compound & case & functional & remark & single-atom spring constant k_max along the stiffest direction with all other atoms clamped [eV/Å²] & on-site force constant along the intermediate principal axis (all other atoms fixed) [eV/Å²] & self-force constant along the softest principal axis with the rest of the lattice frozen [eV/Å²] & EZP(H) − EZP(D) in the harmonic approximation [meV] \\
\hline
2H-AlN & Al monovacancy complexed with interstitial H, charge 0, Cs symmetry, atom: the defect's H, with 1 N as neighbours & r²SCAN & the ground state's spin is unsure & 38.9 & 3.14 & 3.12 & 90 \\